formula & system & method & remark & result \\
\hline
(001) face of silicon (2×1 structure, rest of the surface covered with H) & band of the symmetric Ge-H stretch of GeH3 bonded to Ge (one mode per cell) at the reacting site after the step GeH4(g) → GeH3* + H* (at the two atoms of one dimer (bare Ge and bare Ge)), 2.4 nm² surface cell & rev-vdW-DF2 & the product may have lower forms & harmonic wavenumber 2037 cm-1 \\
NH₂/NH-terminated β-Si₃N₄(0001) (6.0 NH₂ nm⁻², 6.0 NH nm⁻²) & band of the C-H stretch of CH3 bonded to N (mixed with the symmetric C-H stretch of CH2 bonded to C and N; the 4th highest in wavenumber of 4 such; 2 modes per cell) at the reacting site after the step N-H* + Hf(NEtMe)4 → N-Hf(NEtMe)3* + HNEtMe, 1.5 nm² surface cell & rev-vdW-DF2 & such values missed their lab check in r2SCAN+rVV10; the product may have lower forms & harmonic wavenumber (intensity-weighted mean) 2824 cm-1 \\
α-cristobalite SiO2(101) with 4.9 single silanols per nm² & band of the symmetric In-C stretch of CH3 bonded to In (one mode per cell) at the reacting site after the step O-H* + InMe3 → O-InMe2* + CH4, 1.6 nm² cell & rev-vdW-DF2 & such values missed their lab check in r2SCAN+rVV10; the product may have lower forms & harmonic wavenumber 464 cm-1 \\